First-principles data

Compound, Space group, Case, Method, Remark, Result
Ti2MoAl, Pmma, "(001) surface, slab: large", r2SCAN, -, ΔE_Cl* (r2SCAN) -2.18 eV; adsorption energy of OH calculated with the r²SCAN functional -1.88 eV; atomic chlorine adsorption energy minus OH adsorption energy from the r²SCAN meta-GGA -0.29 eV
CuZrGe, Pnma, (2 1 0) face, r2SCAN, -, ΔE_Cl* (r2SCAN) -1.97 eV; adsorption energy of OH calculated with the r²SCAN functional -1.48 eV; atomic chlorine adsorption energy minus OH adsorption energy from the r²SCAN meta-GGA -0.49 eV
Ni2Al5Ge, P21/m, "(010) surface, slab: large", r2SCAN, -, ΔE_Cl* (r2SCAN) -1.66 eV; adsorption energy of OH calculated with the r²SCAN functional -1.19 eV; atomic chlorine adsorption energy minus OH adsorption energy from the r²SCAN meta-GGA -0.47 eV
TiBeSi, Pnma, -, r2SCAN, −2.37 eV on another face, ΔE_Cl* (r2SCAN) -1.54 eV
Ti3S4, P63/m, "(10-10) face, slab: large", r2SCAN, -, ΔE_Cl* (r2SCAN) -3.59 eV; adsorption energy of OH calculated with the r²SCAN functional -3.16 eV; atomic chlorine adsorption energy minus OH adsorption energy from the r²SCAN meta-GGA -0.43 eV
CuAl, P2/m, "(001) surface, slab: large", r2SCAN, -, ΔE_Cl* (r2SCAN) -0.88 eV